{"compound": "C segregated at the Σ9 (114)[1-10] symmetric tilt grain boundary in bcc W", "system": "most stable site, solute coverage of 1 atom per 0.85 nm²", "method": "r²SCAN", "shortest C-W distance from the solute [Å]": 2.19, "Bader charge of the C solute [e]": -1.65, "Voronoi volume of the C solute [Å³]": 10.4}